Simulation summary

Within DFT (PBEsol), LiSr2CuO4 (space group P4/mmm) is found to have a volume of 13 Å³ per atom.
WAlCu (space group I4mm) was studied in DFT (PBEsol), where its volume equals 14 Å³ per atom.